[HSE06 on r2SCAN geometries] amorphous InGaZnO4, O atom (bonded to 1 In, 1 Ga and 1 Zn at 1.86 to 2.21 Å), defect-free, quenched sample 4 (remark: such values missed their lab check; a learned potential made the glass): ¹⁷O NMR quadrupolar coupling parameter C_Q = -3.11 MHz
[HSE06 on r2SCAN geometries] amorphous Ga-Zn oxide (Ga:Zn = 2:1), O atom (bonded to 2 Ga and 1 Zn; 1.71 Å from the defect) at interstitial H (charge -1; as a hydroxyl; nearest metals Zn at 2.4 Å, Zn at 2.5 Å, Zn at 2.6 Å, Zn at 2.8 Å and Ga at 2.8 Å) (remark: such values missed their lab check; a learned potential made the glass; metals trap two of the electrons, and in HSE06 such forms are almost never as stable as charge +1; includes a lasting rearrangement of the glass): ¹⁷O NMR quadrupolar coupling parameter C_Q = 4.30 MHz
[r2SCAN meta-GGA] a-In–Ga–Zn–O with cation ratio In:Ga:Zn = 2:3:1, O atom (bonded to 3 Ga; 3.17 Å from the defect) at an O vacancy (charge 0; the missing O was bonded to 1 In, 1 Ga and 1 Zn; nearest metals Ga at 1.4 Å, Zn at 2.0 Å, In at 2.0 Å, In at 3.3 Å and Zn at 3.4 Å) (remark: such values missed their lab check; a learned potential made the glass): ¹⁷O NMR quadrupolar coupling parameter C_Q = 5.09 MHz, η (EFG) = 0.31
[r2SCAN meta-GGA] amorphous oxide of In and Zn in the atomic ratio 1:3, O atom (bonded to 2 In and 2 Zn; 3.07 Å from the defect) at an O vacancy holding two H (charge +2; as one H on metal and a hydroxyl; the missing O was bonded to 1 In and 3 Zn; nearest metals Zn at 2.0 Å, Zn at 2.3 Å, Zn at 2.4 Å, In at 2.4 Å and Zn at 3.2 Å) (remark: such values missed their lab check; a learned potential made the glass; the sign means little, as η is near 1): ¹⁷O NMR quadrupolar coupling parameter C_Q = 3.46 MHz, η (EFG) = 0.90
[LAK on r2SCAN geometries] amorphous In-Ga oxide (In:Ga = 1:1), O atom (bonded to 4 In at 2.11 to 2.22 Å), defect-free, quenched sample 3 (remark: such values missed their lab check; a learned potential made the glass): ¹⁷O NMR quadrupolar coupling parameter C_Q = 2.35 MHz
[HSE06 on r2SCAN geometries] amorphous oxide of In and Ga in the atomic ratio 2:1, O atom (bonded to 3 In and 1 Ga; 2.87 Å from the defect) at an O vacancy (charge +2; the missing O was bonded to 3 In and 1 Ga; nearest metals Ga at 2.1 Å, In at 2.2 Å, In at 2.6 Å, In at 2.6 Å and Ga at 3.3 Å) (remark: such values missed their lab check; a learned potential made the glass): ¹⁷O NMR quadrupolar coupling parameter C_Q = -1.64 MHz
[LAK on r2SCAN geometries] a-In–Ga–Zn–O with cation ratio In:Ga:Zn = 1:3:6, O atom (bonded to 2 Ga and 1 Zn; 3.16 Å from the defect) at an O vacancy (charge +2; the missing O was bonded to 1 In, 1 Ga and 1 Zn; nearest metals Ga at 2.3 Å, Zn at 2.4 Å, In at 2.5 Å, Ga at 2.7 Å and Zn at 3.2 Å) (remark: such values missed their lab check; a learned potential made the glass): ¹⁷O NMR quadrupolar coupling parameter C_Q = 4.37 MHz
[LAK on r2SCAN geometries] amorphous oxide of Ga and Zn in the atomic ratio 1:5, O atom (bonded to 2 Ga and 2 Zn; 2.63 Å from the defect) at interstitial H (charge -1; as H on metal; nearest metals Ga at 1.6 Å, Zn at 2.0 Å, Zn at 2.8 Å, Zn at 2.9 Å and Zn at 3.1 Å) (remark: such values missed their lab check; a learned potential made the glass; usually not the lowest form at this charge; includes a lasting rearrangement of the glass): ¹⁷O NMR quadrupolar coupling parameter C_Q = -2.73 MHz
[r2SCAN meta-GGA] amorphous In2O3, O atom (of a hydroxyl; neighbours In at 2.18 Å (which has 5 O), In at 2.20 Å (6 O), In at 2.25 Å (5 O); H at 0.972 Å; 0.97 Å from the defect) at interstitial H (charge +1; as a hydroxyl; nearest metals In at 2.6 Å, In at 2.6 Å, In at 2.7 Å, In at 3.1 Å and In at 3.3 Å) (remark: such values missed their lab check; a learned potential made the glass): ¹⁷O NMR quadrupolar coupling parameter C_Q = -6.41 MHz, η (EFG) = 0.50
[HSE06 on r2SCAN geometries] amorphous In-Zn oxide (In:Zn = 2:1), O atom (bonded to 2 In and 3 Zn at 2.09 to 2.37 Å), defect-free, quenched sample 1 (remark: such values missed their lab check; a learned potential made the glass): ¹⁷O NMR quadrupolar coupling parameter C_Q = -1.34 MHz
[r2SCAN meta-GGA] amorphous oxide of In and Ga in the atomic ratio 3:1, O atom (bonded to 3 In and 1 Ga; 2.94 Å from the defect) at an O vacancy holding two H (charge +2; as one H on metal and a hydroxyl; the missing O was bonded to 3 In; nearest metals In at 1.8 Å, In at 2.2 Å, In at 2.3 Å, In at 3.7 Å and In at 3.7 Å) (remark: such values missed their lab check; a learned potential made the glass): ¹⁷O NMR quadrupolar coupling parameter C_Q = -2.47 MHz, η (EFG) = 0.72
[LAK on r2SCAN geometries] a-In–Ga–Zn–O with cation ratio In:Ga:Zn = 2:2:1, O atom (bonded to 3 In; 2.36 Å from the defect) at interstitial H (charge -1; as a hydroxyl; nearest metals In at 2.6 Å, In at 2.6 Å, In at 2.8 Å, Zn at 3.1 Å and In at 3.2 Å) (remark: such values missed their lab check; a learned potential made the glass; metals trap two of the electrons, and in HSE06 such forms are almost never as stable as charge +1; includes a lasting rearrangement of the glass): ¹⁷O NMR quadrupolar coupling parameter C_Q = 4.29 MHz
[r2SCAN meta-GGA] a-In–Ga–Zn–O with cation ratio In:Ga:Zn = 1:3:2, O atom (bonded to 1 In, 2 Ga and 1 Zn; to 2 Ga and 1 Zn without the defect; 3.89 Å from the defect) at an O vacancy (charge +2; the missing O was bonded to 3 Ga; nearest metals Ga at 2.3 Å, Ga at 2.6 Å, Ga at 2.8 Å, Ga at 2.8 Å and Zn at 2.9 Å) (remark: such values missed their lab check; a learned potential made the glass): ¹⁷O NMR quadrupolar coupling parameter C_Q = 4.09 MHz, η (EFG) = 0.22
[r2SCAN meta-GGA] a-In–Ga–Zn–O with cation ratio In:Ga:Zn = 5:1:6, O atom (bonded to 2 In and 1 Zn; 3.96 Å from the defect) at interstitial H (charge -1; as a hydroxyl; nearest metals Zn at 2.3 Å, In at 2.6 Å, In at 2.8 Å, Zn at 2.9 Å and In at 2.9 Å) (remark: such values missed their lab check; a learned potential made the glass; it may ionize in a larger cell; metals trap two of the electrons, and in HSE06 such forms are almost never as stable as charge +1): ¹⁷O NMR quadrupolar coupling parameter C_Q = 3.13 MHz, η (EFG) = 0.60
[r2SCAN with semicore states] a-In–Ga–Zn–O with cation ratio In:Ga:Zn = 2:1:2, O atom (bonded to 1 In, 1 Ga and 1 Zn at 1.86 to 2.18 Å), defect-free, quenched sample 4 (remark: such values missed their lab check; a learned potential made the glass): ¹⁷O NMR quadrupolar coupling parameter C_Q = 4.63 MHz
[r2SCAN meta-GGA] a-In–Ga–Zn–O with cation ratio In:Ga:Zn = 10:1:1, O atom (bonded to 4 In; 3.43 Å from the defect) at an O vacancy (charge +2; the missing O was bonded to 3 In and 1 Zn; nearest metals Zn at 2.3 Å, In at 2.3 Å, In at 2.4 Å, In at 2.7 Å and Zn at 3.1 Å) (remark: such values missed their lab check; a learned potential made the glass; the sign means little, as η is near 1): ¹⁷O NMR quadrupolar coupling parameter C_Q = 1.53 MHz, η (EFG) = 0.92
[HSE06 on r2SCAN geometries] amorphous In-Ga-Zn oxide (In:Ga:Zn = 3:1:1), O atom (neighbours In at 2.09 Å (which has 5 O), In at 2.12 Å (5 O), In at 2.12 Å (5 O); 2.35 Å from the defect) at an O vacancy (charge 0; the missing O was bonded to 3 In and 1 Ga; nearest metals In at 1.7 Å, Ga at 1.7 Å, In at 2.6 Å, In at 2.8 Å and In at 3.5 Å) (remark: such values missed their lab check; a learned potential made the glass): ¹⁷O NMR quadrupolar coupling parameter C_Q = 5.00 MHz, η (EFG) = 0.55
[r2SCAN meta-GGA] amorphous oxide of Ga and Zn in the atomic ratio 1:2, O atom (bonded to 4 Zn; 3.66 Å from the defect) at interstitial H (charge +1; as a hydroxyl; nearest metals Zn at 2.5 Å, Zn at 2.7 Å, Zn at 2.8 Å, Ga at 2.8 Å and Ga at 3.1 Å) (remark: such values missed their lab check; a learned potential made the glass; includes a lasting rearrangement of the glass): ¹⁷O NMR quadrupolar coupling parameter C_Q = 1.92 MHz, η (EFG) = 0.51
[LAK on r2SCAN geometries] a-In–Ga–Zn–O with cation ratio In:Ga:Zn = 2:1:1, O atom (bonded to 1 Ga and 3 Zn; 3.52 Å from the defect) at an O vacancy holding two H (charge 0; as two H on metals; the missing O was bonded to 1 In, 1 Ga and 1 Zn; nearest metals Zn at 1.5 Å, Ga at 2.0 Å, In at 2.2 Å, Ga at 2.8 Å and Zn at 3.7 Å) (remark: such values missed their lab check; a learned potential made the glass): ¹⁷O NMR quadrupolar coupling parameter C_Q = 3.52 MHz
[HSE06 on r2SCAN geometries] amorphous oxide of In and Ga in the atomic ratio 1:2, O atom (bonded to 2 In and 2 Ga; to 1 In and 2 Ga without the defect; 2.99 Å from the defect) at an O vacancy (charge 0; the missing O was bonded to 1 In and 2 Ga; nearest metals Ga at 1.4 Å, Ga at 2.0 Å, In at 2.1 Å, Ga at 3.4 Å and Ga at 3.4 Å) (remark: such values missed their lab check; a learned potential made the glass): ¹⁷O NMR quadrupolar coupling parameter C_Q = 3.34 MHz
[HSE06 on r2SCAN geometries] amorphous oxide of In and Zn in the atomic ratio 1:2, O atom (bonded to 4 Zn; 3.82 Å from the defect) at interstitial H (charge -1; as a hydroxyl; nearest metals Zn at 2.3 Å, Zn at 2.6 Å, Zn at 2.6 Å, Zn at 2.6 Å and Zn at 2.7 Å) (remark: such values missed their lab check; a learned potential made the glass; it may ionize in a larger cell; metals trap two of the electrons, and in HSE06 such forms are almost never as stable as charge +1): ¹⁷O NMR quadrupolar coupling parameter C_Q = 2.10 MHz
[LAK on r2SCAN geometries] a-In–Ga–Zn–O with cation ratio In:Ga:Zn = 1:1:4, O atom (bonded to 2 Ga and 1 Zn; 2.90 Å from the defect) at an O vacancy holding one H (charge -1; as H on metal; the missing O was bonded to 1 In and 3 Zn; nearest metals Zn at 1.6 Å, Zn at 1.8 Å, In at 2.0 Å, Zn at 2.1 Å and Zn at 3.5 Å) (remark: such values missed their lab check; a learned potential made the glass; it may ionize in a larger cell; metals trap two of the electrons, and in HSE06 such forms are almost never as stable as charge +1): ¹⁷O NMR quadrupolar coupling parameter C_Q = 3.43 MHz
[r2SCAN meta-GGA] a-In–Ga–Zn–O with cation ratio In:Ga:Zn = 3:2:1, O atom (bonded to 3 In and 1 Zn; 2.36 Å from the defect) at interstitial H (charge -1; as H on metal; nearest metals In at 1.9 Å, In at 1.9 Å, Zn at 2.7 Å, In at 3.2 Å and In at 3.3 Å) (remark: such values missed their lab check; a learned potential made the glass; usually not the lowest form at this charge): ¹⁷O NMR quadrupolar coupling parameter C_Q = -1.73 MHz, η (EFG) = 0.80
[LAK on r2SCAN geometries] a-In–Ga–Zn–O with cation ratio In:Ga:Zn = 4:1:1, O atom (bonded to 1 In, 2 Ga and 1 Zn; 2.73 Å from the defect) at an O vacancy (charge +2; the missing O was bonded to 2 In and 2 Zn; nearest metals In at 2.0 Å, Zn at 2.4 Å, In at 2.7 Å, Zn at 2.8 Å and In at 3.4 Å) (remark: such values missed their lab check; a learned potential made the glass; includes a lasting rearrangement of the glass): ¹⁷O NMR quadrupolar coupling parameter C_Q = 1.93 MHz
[r2SCAN with semicore states] amorphous In-Ga-Zn oxide (In:Ga:Zn = 4:2:3), O atom (bonded to 1 In and 2 Ga at 1.86 to 2.15 Å), defect-free, quenched sample 2 (remark: such values missed their lab check; a learned potential made the glass): ¹⁷O NMR quadrupolar coupling parameter C_Q = 5.39 MHz
[HSE06 on r2SCAN geometries] a-In–Ga–Zn–O with cation ratio In:Ga:Zn = 2:1:3, O atom (bonded to 2 In and 2 Zn; to 1 In and 2 Zn without the defect; 3.88 Å from the defect) at interstitial H (charge -1; as a hydroxyl; nearest metals Zn at 2.5 Å, Zn at 2.6 Å, In at 2.7 Å, In at 2.9 Å and Zn at 2.9 Å) (remark: such values missed their lab check; a learned potential made the glass; it may ionize in a larger cell; metals trap two of the electrons, and in HSE06 such forms are almost never as stable as charge +1): ¹⁷O NMR quadrupolar coupling parameter C_Q = -2.34 MHz
[HSE06 on r2SCAN geometries] amorphous oxide of In and Zn in the atomic ratio 1:1, O atom (bonded to 4 Zn; 3.07 Å from the defect) at an O vacancy holding one H (charge +1; as H on metal; the missing O was bonded to 3 In and 1 Zn; nearest metals Zn at 2.0 Å, In at 2.2 Å, In at 2.2 Å, In at 2.7 Å and Zn at 3.3 Å) (remark: such values missed their lab check; a learned potential made the glass): ¹⁷O NMR quadrupolar coupling parameter C_Q = 2.82 MHz
[HSE06 on r2SCAN geometries] amorphous In-Ga-Zn oxide (In:Ga:Zn = 1:2:1), O atom (bonded to 2 Ga and 2 Zn at 1.88 to 2.03 Å), defect-free, quenched sample 1 (remark: such values missed their lab check; a learned potential made the glass; the sign means little, as η is near 1): ¹⁷O NMR quadrupolar coupling parameter C_Q = -2.10 MHz
[HSE06 on r2SCAN geometries] amorphous oxide of Ga and Zn in the atomic ratio 1:1, O atom (bonded to 1 Ga and 2 Zn; 3.54 Å from the defect) at an O vacancy (charge +2; the missing O was bonded to 1 Ga and 3 Zn; nearest metals Ga at 2.1 Å, Zn at 2.2 Å, Zn at 2.2 Å, Zn at 2.2 Å and Ga at 3.0 Å) (remark: such values missed their lab check; a learned potential made the glass; includes a lasting rearrangement of the glass): ¹⁷O NMR quadrupolar coupling parameter C_Q = 5.48 MHz
[HSE06 on r2SCAN geometries] amorphous In-Ga oxide (In:Ga = 1:5), O atom (bonded to 3 Ga; 3.15 Å from the defect) at an O vacancy (charge 0; the missing O was bonded to 3 Ga; nearest metals Ga at 1.5 Å, Ga at 1.8 Å, Ga at 2.1 Å, Ga at 3.2 Å and Ga at 3.5 Å) (remark: such values missed their lab check; a learned potential made the glass): ¹⁷O NMR quadrupolar coupling parameter C_Q = 3.65 MHz
[LAK on r2SCAN geometries] a-In–Ga–Zn–O with cation ratio In:Ga:Zn = 3:1:2, O atom (bonded to 3 In and 1 Zn at 2.09 to 2.29 Å), defect-free, quenched sample 7 (remark: such values missed their lab check; a learned potential made the glass; the sign means little, as η is near 1): ¹⁷O NMR quadrupolar coupling parameter C_Q = -2.10 MHz